S on Si's site next to interstitial N in diamond cubic Si (Fd-3m) (charge +1, Cs symmetry, local vibrational mode: the 2nd highest of 3) was studied in r²SCAN, where its isotope shift of the harmonic wavenumber (¹⁵N in place of ¹⁴N at the defect's N) equals -13.8 cm-1 and its isotope shift of the harmonic wavenumber (³⁰Si in place of ²⁸Si at a Si 1.73 Å from the defect's N) equals -6.6 cm-1. Within r²SCAN, a H_i-Vac_Si pair in 4H-SiC (P63mc, #186) (4H polytype, charge -1, C3v symmetry, local vibrational mode: the highest of 3, mainly a stretch of C-H) (remark: the ground state's spin is unsure) is found to have an isotope shift of the harmonic wavenumber (D in place of the defect's H) of -805.7 cm-1, a harmonic H/D wavenumber ratio (D in place of the defect's H) of 1.364 and an isotope shift of the harmonic wavenumber (¹³C in place of ¹²C at a C 1.10 Å from the defect's H) of -8.3 cm-1. A H_i-C_O pair in alpha-quartz SiO2 (P3221, #154) (charge 0, C1 symmetry, local vibrational mode: the highest of 2, mainly a stretch of C-H) was studied in r²SCAN, where its isotope shift of the harmonic wavenumber (D in place of the defect's H) equals -847.9 cm-1, its harmonic H/D wavenumber ratio (D in place of the defect's H) equals 1.363 and its isotope shift of the harmonic wavenumber (¹³C in place of ¹²C at the defect's C) equals -9.0 cm-1. Within r²SCAN, C on O's site next to Si on Hf's site in monoclinic HfO2 (P21/c) (charge +4, at a 3-fold site of O, C1 symmetry, local vibrational mode: the highest of 3, mainly a stretch of O-C) (remark: its lab check passed, but had no case like this) is found to have an isotope shift of the harmonic wavenumber (¹³C in place of ¹²C at the defect's C) of -36.9 cm-1 and an isotope shift of the harmonic wavenumber (¹⁸O in place of ¹⁶O at an O 1.26 Å from the defect's C) of -30.2 cm-1.